Calculated properties

tetragonal GeSi₃ (space group #115) by PET-MAD-S 1.6 (machine-learned potential) => shear modulus (Hill average) 52.02 GPa, Young's modulus (Hill average) 129.1 GPa, elastic constant C11 160.2 GPa, elastic constant C12 31.69 GPa, elastic constant C13 57.92 GPa, elastic constant C33 132.6 GPa
YSc2In2N5 (space group R3m), +0.75% uniaxial strain along [11-20] by DFT-PBEsol => hole mass (harmonic mean over directions) 0.407 m_e, energy relative to the unstrained cell 0.610 meV/atom, uniaxial stress, positive in tension 2.234 GPa
trigonal In₂GaN₃ (space group #156) by MACE-MPA-0 (machine-learned potential) => volume 15 Å³ per atom
CePtIn (space group P-62m), +1% biaxial strain in the (0001) plane by DFT (LDA) => strain normal to the (0001) plane -1.373 %